Task: estimate the r2SCAN+rVV10 result for a V_Na^0 center in Cu2Na2O6Te (space group C2/m) (calculated in a cell of 33 atoms).
Answer: net spin moment of the cell 1 μB and largest spin moment on one atom 0.678 μB

Task: estimate the PBE result for a N_O center (next to 3 Ga) in AlGaO3 (space group Cm) (N doping level: 16.7%).
Answer: lattice constant a 12.30 Å, lattice constant b 3.036 Å, lattice constant c 5.801 Å, mean distance from the doped site to its 3 nearest neighbours 1.921 Å and change in volume per atom 2.477 %